Relaxed structures from a DFT study of COOH adsorbed on Rh(111) precovered with 1.3 hfac per nm²

They can include metastable forms and reference structures, such as a clean host or a free molecule. Learned potentials proposed many of the starting structures, and made any amorphous part.

A slab (C11F12H3O6Rh100), relaxed in rev-vdW-DF2 with the first 50 atoms held:
132
Lattice="13.4753 0 0 -6.7377 11.67 0 0 0 25" pbc="T T F"
Rh 0 1.556 6
Rh 2.695 1.556 6
Rh 5.39 1.556 6
Rh 8.085 1.556 6
Rh 10.78 1.556 6
Rh -1.347 3.89 6
Rh 1.348 3.89 6
Rh 4.043 3.89 6
Rh 6.738 3.89 6
Rh 9.433 3.89 6
Rh -2.695 6.224 6
Rh 0 6.224 6
Rh 2.695 6.224 6
Rh 5.39 6.224 6
Rh 8.085 6.224 6
Rh -4.043 8.558 6
Rh -1.347 8.558 6
Rh 1.348 8.558 6
Rh 4.043 8.558 6
Rh 6.738 8.558 6
Rh -5.39 10.892 6
Rh -2.695 10.892 6
Rh 0 10.892 6
Rh 2.695 10.892 6
Rh 5.39 10.892 6
Rh 1.348 0.778 8.2
Rh 4.043 0.778 8.2
Rh 6.738 0.778 8.2
Rh 9.433 0.778 8.2
Rh 12.128 0.778 8.2
Rh 0 3.112 8.2
Rh 2.695 3.112 8.2
Rh 5.39 3.112 8.2
Rh 8.085 3.112 8.2
Rh 10.78 3.112 8.2
Rh -1.347 5.446 8.2
Rh 1.348 5.446 8.2
Rh 4.043 5.446 8.2
Rh 6.738 5.446 8.2
Rh 9.433 5.446 8.2
Rh -2.695 7.78 8.2
Rh 0 7.78 8.2
Rh 2.695 7.78 8.2
Rh 5.39 7.78 8.2
Rh 8.085 7.78 8.2
Rh -4.043 10.114 8.2
Rh -1.347 10.114 8.2
Rh 1.348 10.114 8.2
Rh 4.043 10.114 8.2
Rh 6.738 10.114 8.2
Rh 4.044 2.327 10.344
Rh 6.74 2.33 10.332
Rh -1.349 11.656 10.346
Rh 2.689 0.021 10.388
Rh 8.089 0.017 10.395
Rh -1.344 2.339 10.36
Rh 9.435 2.345 10.368
Rh 1.357 2.356 10.41
Rh -2.699 4.672 10.357
Rh 0.002 4.677 10.37
Rh 2.703 4.667 10.352
Rh 5.413 4.665 10.384
Rh 8.088 4.672 10.36
Rh -1.35 6.997 10.351
Rh 1.358 7 10.363
Rh 4.052 6.976 10.43
Rh 6.745 6.989 10.381
Rh 9.417 6.991 10.38
Rh -2.698 9.326 10.355
Rh 0.018 9.322 10.369
Rh 2.687 9.325 10.378
Rh 5.362 9.305 10.398
Rh 8.074 9.331 10.359
Rh 4.037 11.665 10.357
Rh 6.733 11.667 10.355
Rh -0.016 1.544 12.53
Rh 5.379 1.478 12.489
Rh 10.8 1.543 12.521
Rh 6.705 3.812 12.483
Rh -1.367 3.874 12.52
Rh -2.678 6.228 12.514
Rh 2.744 6.157 12.527
Rh -4.044 8.561 12.531
Rh -1.372 8.566 12.51
Rh 6.748 8.585 12.525
Rh -5.398 10.883 12.524
Rh -2.708 10.865 12.52
Rh -0.019 10.874 12.522
Rh 2.7 10.922 12.523
Rh 5.387 10.891 12.524
Rh 2.686 1.53 12.62
Rh 8.057 1.549 12.582
Rh 4.049 3.815 12.579
Rh 1.34 3.904 12.57
Rh 9.459 3.872 12.614
Rh -0.041 6.217 12.598
Rh 5.425 6.165 12.591
Rh 4.034 8.527 12.607
Rh 8.116 6.234 12.721
Rh 1.311 8.575 12.69
O 7.46 3.046 14.277
O 1.89 5.418 14.299
C 3.866 3.16 14.445
C 8.57 3.808 14.531
C 0.801 6.207 14.528
O 3.402 8.042 14.523
O 3.134 2.144 14.621
O 5.99 5.733 14.568
C 8.445 5.276 14.674
C 7.268 6.118 14.709
C 0.952 7.672 14.654
C 2.158 8.473 14.692
H 0.089 8.142 15.134
H 5.035 4.473 15.198
H 9.322 5.72 15.155
F 6.554 8.365 15.203
F 2.968 10.679 15.21
F 9.683 1.86 15.392
F -0.283 4.278 15.437
O 4.436 3.715 15.483
C 9.404 3.159 15.648
C -0.087 5.599 15.625
C 7.385 7.364 15.606
C 2.081 9.72 15.595
F 0.852 10.292 15.62
F -1.301 6.208 15.691
F 8.64 7.875 15.654
F 10.572 3.804 15.85
F 8.71 3.196 16.813
F 0.5 5.751 16.836
F 7.028 7.04 16.867
F 2.397 9.375 16.86

A slab (C11F12H3O6Rh100), relaxed in rev-vdW-DF2 with the first 50 atoms held:
132
Lattice="13.4753 0 0 -6.7377 11.67 0 0 0 25" pbc="T T F"
Rh 0 1.556 6
Rh 2.695 1.556 6
Rh 5.39 1.556 6
Rh 8.085 1.556 6
Rh 10.78 1.556 6
Rh -1.347 3.89 6
Rh 1.348 3.89 6
Rh 4.043 3.89 6
Rh 6.738 3.89 6
Rh 9.433 3.89 6
Rh -2.695 6.224 6
Rh 0 6.224 6
Rh 2.695 6.224 6
Rh 5.39 6.224 6
Rh 8.085 6.224 6
Rh -4.043 8.558 6
Rh -1.347 8.558 6
Rh 1.348 8.558 6
Rh 4.043 8.558 6
Rh 6.738 8.558 6
Rh -5.39 10.892 6
Rh -2.695 10.892 6
Rh 0 10.892 6
Rh 2.695 10.892 6
Rh 5.39 10.892 6
Rh 1.348 0.778 8.2
Rh 4.043 0.778 8.2
Rh 6.738 0.778 8.2
Rh 9.433 0.778 8.2
Rh 12.128 0.778 8.2
Rh 0 3.112 8.2
Rh 2.695 3.112 8.2
Rh 5.39 3.112 8.2
Rh 8.085 3.112 8.2
Rh 10.78 3.112 8.2
Rh -1.347 5.446 8.2
Rh 1.348 5.446 8.2
Rh 4.043 5.446 8.2
Rh 6.738 5.446 8.2
Rh 9.433 5.446 8.2
Rh -2.695 7.78 8.2
Rh 0 7.78 8.2
Rh 2.695 7.78 8.2
Rh 5.39 7.78 8.2
Rh 8.085 7.78 8.2
Rh -4.043 10.114 8.2
Rh -1.347 10.114 8.2
Rh 1.348 10.114 8.2
Rh 4.043 10.114 8.2
Rh 6.738 10.114 8.2
Rh 6.743 2.328 10.34
Rh -2.698 4.672 10.347
Rh -2.695 9.337 10.346
Rh -1.34 11.666 10.35
Rh 2.723 0.007 10.438
Rh 8.107 0.009 10.406
Rh 1.364 2.324 10.37
Rh 4.048 2.33 10.356
Rh 9.432 2.342 10.368
Rh 12.126 2.331 10.355
Rh 0.006 4.677 10.356
Rh 2.7 4.668 10.355
Rh 5.409 4.664 10.391
Rh 8.084 4.671 10.358
Rh -1.348 7.02 10.387
Rh 1.361 7.026 10.397
Rh 4.07 6.975 10.4
Rh 6.749 6.989 10.381
Rh 9.418 6.992 10.373
Rh -5.389 9.335 10.355
Rh 0.013 9.336 10.355
Rh 2.695 9.329 10.373
Rh 5.387 9.326 10.358
Rh -6.735 11.668 10.351
Rh 4.026 11.661 10.385
Rh 5.368 1.517 12.494
Rh -0.015 1.551 12.52
Rh 10.8 1.56 12.519
Rh 6.691 3.821 12.5
Rh -1.355 3.884 12.519
Rh 1.307 3.898 12.514
Rh -2.688 6.207 12.509
Rh -0.01 6.21 12.527
Rh 2.679 6.205 12.53
Rh -4.085 8.542 12.515
Rh -1.416 8.515 12.541
Rh 4.059 8.536 12.513
Rh 6.73 8.587 12.518
Rh -5.413 10.887 12.527
Rh -0.009 10.907 12.548
Rh 5.399 10.896 12.517
Rh 2.677 1.552 12.62
Rh 8.06 1.568 12.574
Rh 4.007 3.868 12.605
Rh 9.458 3.881 12.595
Rh 5.392 6.178 12.613
Rh -2.702 10.844 12.601
Rh 2.697 10.893 12.592
Rh 8.101 6.228 12.707
Rh 1.326 8.546 12.744
O -1.743 9.762 14.247
O 7.495 3.05 14.295
C 3.782 3.228 14.462
C 8.601 3.821 14.524
C -0.457 10.264 14.466
O 3.039 2.221 14.633
O 6.007 5.759 14.586
O 2.616 10.415 14.566
C 8.464 5.286 14.664
C 7.29 6.133 14.707
C 0.517 9.144 14.664
C 1.941 9.295 14.757
H 9.346 5.736 15.127
H 4.978 4.509 15.225
H 0.091 8.26 15.155
F 6.658 8.415 15.18
F 5.311 0.609 15.334
F 9.803 1.9 15.334
F 3.979 8.175 15.319
O 4.351 3.778 15.509
C 9.509 3.194 15.596
C 7.446 7.383 15.594
F 8.716 7.851 15.646
C -0.505 11.314 15.59
F 10.681 3.868 15.723
F 2.127 7.068 15.678
C 2.678 8.307 15.675
F 7.415 0.245 15.795
F 8.891 3.228 16.801
F -0.871 10.716 16.753
F 7.068 7.085 16.855
F 2.652 8.768 16.944
